First-principles data

When Al_Si-Si_C in 4H-SiC (4H polytype, charge state +1, Si site: 4 C neighbours at 1.88–1.89 Å, C site: 4 Si neighbours at 1.89 Å) is calculated with r2SCAN, the Bader charge of Si (one atom 1.2 Å from the defect's centre) is -1.21 e, the Bader charge of C (mean over 3 atoms 2.2 Å from the defect's centre) is -2.70 e, the Bader charge of Si (mean over 3 atoms 2.9 Å from the defect's centre) is 2.49 e, the Bader charge of C (mean over 5 atoms 3.5 Å from the defect's centre) is -2.75 e, the Bader charge of Si (mean over 3 atoms 3.5 Å from the defect's centre) is 2.71 e and the Bader charge of C (one atom 4.3 Å from the defect's centre) is -2.69 e.